Computed values

Ca4AuSn3 (P4/mmm)
functional: DFT-r2SCAN
stiffness coefficient c11: 76.6 GPa
stiffness coefficient c12: 23.4 GPa
stiffness coefficient c13: 31.5 GPa
stiffness coefficient c33: 90.7 GPa
stiffness coefficient c44: 28.5 GPa
stiffness coefficient c66: 22.8 GPa

La2Zn2Ga (Cmmm)
functional: DFT-r2SCAN
La 5d PDOS at E_F (states/eV/La atom): 1.41
La 4f PDOS at E_F (states/eV/La atom): 0.14
Zn 3d PDOS at E_F (states/eV/Zn atom): 0.017
Ga 4s PDOS at E_F (states/eV/Ga atom): 0.034
Ga 4p PDOS at E_F (states/eV/Ga atom): 0.57

CsTlGe2F6 (No. 15)
functional: DFT-r2SCAN
cell volume per atom: 21 Å^3/atom

Sr2CmRuO6 (P21/c)
functional: DFT-r2SCAN
depth of the opposite-spin VBM below the overall VBM: 0.34 eV
conduction band edge splitting ΔE_c between spin channels: 2.52 eV

AuP2 (No. 15)
functional: DFT-r2SCAN
Au 5d PDOS at E_F (states/eV/Au atom): 0.21
P 3p PDOS at E_F (states/eV/P atom): 0.32

Ca2MnTcN4 (No. 59)
functional: DFT-r2SCAN
number of 3d electrons per manganese atom in filled states: 5.3
occupied Mn 3d band centre relative to the VBM: -3.46 eV
number of 4d electrons per technetium atom in filled states: 4.9
occupied Tc 4d band centre relative to the VBM: -5.56 eV
number of 2p electrons per nitrogen atom in filled states: 4.3
occupied N 2p band centre relative to the VBM: -4.44 eV

Sc3Ag2Al (Cmmm)
functional: DFT-r2SCAN
electric field gradient (EFG) V_zz at silver nuclei: -0.69 ×10²¹ V/m²
asymmetry parameter of the electric field gradient at Ag: 0.68
electric field gradient (EFG) V_zz at aluminum nuclei: 0.58 ×10²¹ V/m²
asymmetry parameter of the electric field gradient at Al: 0.41
magnitude of the Al quadrupole coupling constant: 2.07 MHz
frequency of the uppermost Al NQR line: 0.602 MHz

Rh5Ga2Ge (No. 55)
functional: DFT-r2SCAN
real part of the relative permittivity at 633 nm: -0.53
imaginary part of the dielectric constant at a wavelength of 633 nm: 33

Hf2Cr3Co (C2/m)
functional: DFT-r2SCAN
Hf 5d PDOS at E_F (states/eV/Hf atom): 0.52
Cr 3d PDOS at E_F (states/eV/Cr atom): 0.68
Co 3d PDOS at E_F (states/eV/Co atom): 0.60

Sr2RhP (No. 160)
functional: r2SCAN+rVV10
ΔE_f: -0.8 eV/atom

As5Te7I (No. 8)
functional: r2SCAN+rVV10
rate of change of the band gap with pressure: 48.3 meV/GPa
calculated volumetric deformation potential of the energy gap: -0.95 eV
calculated slope of the minimum direct gap vs. ln(V/V_0): 0.89 eV
hydrostatic bulk modulus: 19.7 GPa

FrAg2CuSe2 (No. 12)
functional: r2SCAN + spin-orbit coupling
VB spin splitting: 0.00 meV
valence-band spin-splitting strength α_v: 0.00 eV Å
spin splitting Δ_CB: 0.00 meV
spin-splitting coefficient α_CB: 0.00 eV Å

Ba2MgAlTe5 (No. 36)
functional: r2SCAN+rVV10
cell volume per atom: 34 Å^3/atom

RbAu(SeO4)2 (C2/m)
functional: r2SCAN + spin-orbit coupling
VB spin splitting: 0.00 meV
valence-band spin-splitting strength α_v: 0.00 eV Å
spin splitting Δ_CB: 0.00 meV
spin-splitting coefficient α_CB: 0.00 eV Å

LaCrMnC2 (No. 119)
functional: DFT-r2SCAN
volume-normalised absorption cross-section of a small spherical particle in water over 400–700 nm: 18 μm²/μm³
volume-normalised absorption cross-section of a small spherical particle in water over 700–1350 nm: 4.8 μm²/μm³

ScRh3C (No. 221)
functional: DFT-r2SCAN
Sc 3d PDOS at E_F (states/eV/Sc atom): 0.004
Rh 4d PDOS at E_F (states/eV/Rh atom): 0.13
C 2p PDOS at E_F (states/eV/C atom): 0.015